DFT results

When an O atom (neighbours Zn at 1.94 Å (which has 4 O), Zn at 2.04 Å (4 O), In at 2.16 Å (5 O), In at 2.17 Å (6 O); 3.98 Å from the defect) at an O vacancy (charge 0; the missing O was bonded to 1 In, 1 Ga and 1 Zn; nearest metals Zn at 1.6 Å, Ga at 1.9 Å, In at 1.9 Å, Ga at 2.6 Å and Ga at 3.0 Å) in InGaZnO4 with an amorphous structure is calculated with LAK on r²SCAN geometries (remark: such values missed their lab check; a learned potential made the glass), the ¹⁷O quadrupole coupling C_Q (eQV_zz/h) is -2.79 MHz and the EFG asymmetry parameter η is 0.16.

We ran r²SCAN+rVV10 on planar-constrained hexagonal h-GaN with 4.17% of the cations replaced by Sc (cell and ions relaxed to zero stress, single Ga46Sc2N48 SQS cell) and found that its mean atomic charge of Ga from Bader analysis is 1.71 e, its mean atomic charge of Sc from Bader analysis is 1.90 e and its mean atomic charge of N from Bader analysis is -1.71 e.

When Cl substituting for Si at the metastable form of the coincidence interface of C54 TiSi2(001) with N-terminated wurtzite AlN(000-1) (solute density one per 0.79 nm², 4:9 coincidence cell, 0.1° rotation, AlN strained by 2.5% and 1.9%, cell setting with a shortest and c longest) is calculated with RPBE (remark: not checked against measurements; an idealized interface, with no sites tried inside the AlN; the clean interface may be only metastable; the solute relaxes over 1 Å off that site), the ΔE_seg for the lowest-energy segregation site, bulk TiSi2 substitutional reference (negative = attractive) is -1.96 eV.

When the transition state of the gas-phase ligand exchange BCl3 + Al(N(CH3)2)3 → BCl2N(CH3)2 + Al(N(CH3)2)2Cl (singlet channel, step 2 out of 2) is calculated with ωB97X-D3(BJ), the imaginary frequency ν‡ (absolute value) is 205 cm⁻¹ and the sum of Hirshfeld charges on the atoms of the first reactant is -0.12 e.

We ran r²SCAN on r²SCAN+rVV10 geometries on a W atom (in F3W; bonded to 3 F, and to 2 Mo of the surface) of the adsorbed product of the step WF4* → WF3* + F* (earlier: WF6 dissociates at its bond to F, then the fragment gives F to the face) on bare Mo(110) (coverage 0.89 per nm²) (remark: the product may have lower forms) and found that its Bader charge on W in the ground state is 1.25 e, its Bader charge of W with the core hole (hole charge included) is 0.82 e and its core-hole-induced increase in the adsorbate's Bader electron count (overestimates CT) is 1.35.

When Ta at the (11-22)[1-100] symmetric tilt grain boundary in hcp Ru (one solute atom per 0.95 nm²) is calculated with RPBE (remark: the same calculation in r2SCAN missed its lab check), the solute segregation energy to the lowest-energy site from a substitutional site in bulk Ru (negative if bound) is -0.33 eV.

When the Ni + Ga system (two neutral atoms in free space) (energy: CM frame, scattering: classical, potential: repulsive part, state: lowest found) is calculated with scalar-relativistic LDA (remark: not checked against measurements), the MTCS at 100 eV is 3.49 Å², the MTCS at 300 eV is 2.22 Å², the MTCS at 1000 eV is 1.18 Å² and the MTCS at 3000 eV is 0.601 Å².

When the reaction Ru(C2H5)F4* + H* → RuF4* + C2H6* on Al-terminated RuAl(100) is calculated with r²SCAN+rVV10//rev-vdW-DF2 (remark: this method puts whole depositions too far uphill), the reaction energy with each species adsorbed separately is -0.41 eV.

We ran HSE06 hybrid DFT on a Li atom occupying a Mg lattice site in periclase (MgO) and found that its nearest-neighbour Li–O distance, charge state 0 is 1.96 Å and its Li displacement from the ideal lattice site, charge state 0 is 0.19 Å.

We ran RPBE//rev-vdW-DF2 on BH2 adsorbed on the Rh(111) surface (remark: the same calculation in rev-vdW-DF2 missed its lab check) and found that its E_form using BH3 gas and H2 gas as references is -1.83 eV.

When HfI4 on the Si(100)-(2×1):Cl surface, one Cl on every dimer atom (molecular adsorption, coverage 0.85 nm⁻²) is calculated with r²SCAN+rVV10 (remark: at best metastable, as a reacted form is lower in r2SCAN+rVV10), the Q_Bader(adsorbate), net is 0.04 e and the shift in the local vacuum level above the surface upon adsorption is 0.05 eV.

When gas-phase negative ion formation via e⁻ + CHFBrI → CHFBr⁻ + I is calculated with r²SCAN-D4//ωB97X-D3(BJ) (remark: not checked against measurements), the minimum energy thermochemically required for the reaction at 0 K is 0.77 eV.

We ran r2SCAN meta-GGA on the Si-terminated fluorite NiSi2(111) / 7 atomic planes of Ti-terminated rock-salt TiN(111) / Si-terminated fluorite NiSi2(111) junction (stack listed bottom to top, 7:12:7 surface unit cells, maximum strain 1.9%, twist between close-packed rows of successive crystals 11° then 11°, leads twinned) (remark: an idealized interface) and found that its net Bader charge per unit area on the bottom NiSi2 layer is -5.6 e/nm², its Bader charge per area on the TiN (positive = electron deficit) is 11.2 e/nm² and its net Bader charge per area of the upper NiSi2 is -5.5 e/nm².

When the gas-phase DEA reaction RhCl3 + e⁻ → RhCl2 + Cl⁻ is calculated with PBE0-D3(BJ)//ωB97X-D3(BJ) (remark: not checked against measurements; a ground state's spin is unsure), the minimum energy thermochemically required for the reaction at 0 K is -1.52 eV.

When the reaction Al-O + H2O → Al-OH + H-O of one molecule with one Al-O bond in amorphous-phase Zr2Al2O7 (for one 1.81 Å Al–O bond chosen for a low-energy transition state, attacked Al bonded to 5 O, leaving O bonded to 1 Al and 2 Zr at 101° and 125° to that bond) is calculated with r²SCAN+rVV10 (remark: a learned potential made the glass; other bonds change too; the attacked bond doesn't fully break), the zero-point vibrational energy (ZPVE) correction to the saddle-point energy relative to the free molecule and the gas-free glass is 0.03 eV and the ZPE correction to the reaction energy (from the gas-phase molecule and pristine glass) is 0.16 eV.

When the reaction Co(SiCl3)(CO)2(g) → Co(SiCl3)(CO)(g) + CO(g) is calculated with B2GP-PLYP-D3(BJ)//ωB97X-D3(BJ) (remark: not checked against measurements; a ground state's spin is unsure), the bond dissociation energy D_0 is 0.94 eV.

When an In atom (bonded to 5 O; to 6 O without the defect; 2.41 Å from the defect) at an O vacancy (charge +2; the missing O was bonded to 3 In and 1 Ga; nearest metals In at 2.4 Å, In at 2.4 Å, In at 2.7 Å, Ga at 3.0 Å and Ga at 3.5 Å) in a-In-Ga-O (cation ratio In:Ga = 3:1) is calculated with r2SCAN meta-GGA (remark: such values missed their lab check, which had only other elements; a learned potential made the glass; includes a lasting rearrangement of the glass), the QCC C_Q for In-115 is -243 MHz and the EFG asymmetry parameter η is 0.65.

We ran GGA-PBEsol on polar orthorhombic (Pca21) Hf0.75Zr0.25O2 with La on 12.5% of the cation sites and compensating vacancies on 3.12% of the O sites (stress-free, one quasi-random Hf21Zr7La4O62 cell, single domain, axis 1 the long one and 3 along the polarization as counted from fluorite) (remark: not checked against measurements) and found that its elastic modulus C44 is 70 GPa, its elastic modulus C55 is 61 GPa and its elastic modulus C66 is 79 GPa.

We ran r²SCAN+rVV10 on wurtzite Ga0.75Sc0.25N with Al on 33.3% of the cation sites (stress-free, one quasi-random Ga20Al16Sc12N48 cell, uniform polarization reversal through the layered hexagonal structure) and found that its cell volume per cation at the saddle point is 22.20 Å^3, its c/a at the transition state is 1.297 and its calculated electronic band gap (at the transition state) is 2.50 eV.

When the anatase polymorph of TiO2 doped substitutionally with 1 Ca (for Ti) and interstitially with 2 H per 16 formula units (stress-free, lowest-energy arrangement identified) is calculated with DFT-LDA (remark: the same calculation in r2SCAN+rVV10 missed its lab check; the rutile cell can't hold a distortion that may lower it; these methods wrongly put other TiO2 phases below rutile), the E_rel (rutile reference) is -22.2 meV per formula unit.

When the gas-phase reaction Si(OCH3)3(CH2CH2CH3) + Si(O)(OSiH3)3 → Si(OCH3)3(CH2CHCH3) + Si(OH)(OSiH3)3 (second reactant: a molecular model of a non-bridging oxygen, which is an Si-O radical; surface modeled: silica) is calculated with PBE0-D3(BJ)//ωB97X-D3(BJ) (remark: not checked against measurements), the ΔH of reaction at 298 K is -111.4 kJ mol⁻¹.

When the gas-phase electron-impact dissociative ionization W(CO)4(OH2) + e⁻ → CO⁺ + W(CO)3(OH2) + 2e⁻ is calculated with ωB97M-V//ωB97X-D3(BJ) (remark: not checked against measurements), the minimum energy thermochemically required for the reaction at 0 K is 15.99 eV.

We ran r²SCAN+rVV10 on rock salt AlN with Zn on 8.33% of the cation sites and O on 8.33% of the anion sites (stress-free, one quasi-random Al44Zn4N44O4 cell) and found that its effective coordination number of oxygen is 5.4 and its average bond distance of O to its bonded neighbors is 2.046 Å.

We ran HSE06 hybrid DFT on yttrium and vanadium co-doped tetragonal-phase ZrO2 (P42/nmc), at 3.12% and 3.12% of cation sites, respectively (cell and ions relaxed to zero stress, single Zr30YVO64 SQS cell) (remark: the same calculation in r2SCAN+rVV10 missed its lab check) and found that its orientationally averaged static dielectric constant, clamped cell is 43.8, its lowest principal low-frequency permittivity at constant strain, electronic plus ionic is 20.7, its intermediate principal static κ at fixed strain is 54.4 and its largest principal low-frequency dielectric constant, clamped (fixed strain) is 56.4.

When an O atom (bonded to 1 In, 1 Ga and 2 Zn; 2.22 Å from the defect) at interstitial H (charge -1; as H on metal; nearest metals Zn at 1.8 Å, In at 1.8 Å, Ga at 2.3 Å, Zn at 2.6 Å and In at 3.5 Å) in amorphous InGaZnO_x (In/Ga/Zn molar ratio 3/1/2) is calculated with LAK on r²SCAN geometries (remark: such values missed their lab check; a learned potential made the glass; usually not the lowest form at this charge), the ¹⁷O quadrupole coupling C_Q (eQV_zz/h) is -2.86 MHz.

When the reaction HfCl4 → HfCl3* + Cl* at a full inhibitor layer of butanethiol (bound by BuSH → C4H9S* + H*; 4.4 per nm²) on bare NiSi(010), in the setting Pnma, whose b is the shortest axis (1.13 nm² cell, gas at 10 Pa) is calculated with transition-state theory on rev-vdW-DF2//r²SCAN+rVV10 (remark: not checked against measurements; from a constrained structure, not a true saddle; other bonds change too; the product can fall back, so it assumes a further step that takes 1 s; the slab has a lower form; with estimated vibrations), the log10 of the site-normalised net rate (s⁻¹) at 150 °C, parallel reactions not considered is -18.7, the log10 of the site-normalised net rate (s⁻¹) at 250 °C, parallel reactions not considered is -17.7 and the log10 of the site-normalised net rate (s⁻¹) at 350 °C, parallel reactions not considered is -16.9.

We ran CCSD(T)//ωB97X-D3(BJ) on the gas-phase dissociative ionization e⁻ + SiF2(NMe2) → SiF2⁺ + NMe2 + 2 e⁻ (remark: not checked against measurements) and found that its minimum energy thermochemically required for the reaction at 0 K is 12.82 eV.

We ran r²SCAN+rVV10 on NH2 on NH-terminated θ-TaN(0001), a complete NH layer occupying the next N sites (molecular adsorption, coverage 1.12 nm⁻²) (remark: the program warned about an electronic state; an idealized termination; at best metastable, as a reacted form is lower in r2SCAN+rVV10; a bond of the surface opens) and found that its E_def(surface) is 1.51 eV, its adsorbate deformation energy is 0.01 eV, its adsorbate-surface interaction energy E_int at the adsorbed geometry is -2.55 eV, its Ec^nl contribution to E_ads is -0.17 eV, its ΔZPVE upon adsorption is 0.23 eV and its harmonic wavenumber of the highest-frequency adsorbate mode is 3438 cm⁻¹.

We ran GGA-PBEsol on interfacial H in the Cu(111)/SiO2(0001) coincidence interface (crystalline SiO2, α-quartz structure, O-terminated) (1 solute per 0.66 nm², 4:1 surface unit cell match, twist angle 0°, SiO2 strain 2.8% and 2.8%) (remark: not checked against measurements; an idealized interface, with no sites tried inside the SiO2) and found that its min E_seg vs. interstitial solute in bulk Cu (E_seg < 0: segregation favored) is -1.30 eV.

When H2O(ads) on a-SiO2, OH site density 4.1 /nm² (molecular adsorption, coverage 0.69 nm⁻²) is calculated with rev-vdW-DF2//r²SCAN+rVV10 (remark: the same calculation in r2SCAN+rVV10 missed its lab check; one small patch, and a learned potential made the glass; the surface is metastable, as it has a lower form), the ΔE_ads (negative means binding) is -0.74 eV.

When the gas-phase reaction TaO(OH)3 → TaO(OH)2 + OH is calculated with a collision-limit estimate on CCSD(T)//PBE0-D3(BJ) (remark: not checked against measurements), the common logarithm of an upper bound on the high-pressure-limit rate constant in s⁻¹ at 200 °C is -39.6, the common logarithm of an upper bound on the high-pressure-limit rate constant in s⁻¹ at 300 °C is -29.5 and the common logarithm of an upper bound on the high-pressure-limit rate constant in s⁻¹ at 400 °C is -22.4.

When the reaction B-O + HF → B-F + H-O of one molecule with one B-O bond in borophosphosilicate glass (BPSG) with 3 B and 2 P atoms per 14 Si atoms (Si28B6P4O75 cell) (at one 1.35 Å bond picked for a low product, with the attacked B bonded to 3 O, and the leaving O to 1 B and 1 Si at an angle of 134° to the bond, with the molecule beside it, before it reacts) is calculated with r²SCAN+rVV10 (remark: the glass is a bond-switching model), the q_Bader(attacked B) is 2.44 e, the net Bader charge on the departing O is -1.61 e, the q_Bader(F of the molecule) is -0.79 e and the Bader effective charge of the H atom that undergoes transfer is 0.75 e.